Calculated properties

BEEF-vdW against the same mixture run on BaRu2Sb2 in I4/mmm, compare: mixture finished: E(compound) − E(competing-phase mixture) in BEEF-vdW = 53 meV per atom
BEEF-vdW against the same mixture run on La₂GeSiTe in R3m, compare: mixture finished: E(compound) − E(competing-phase mixture) in BEEF-vdW = 15 meV per atom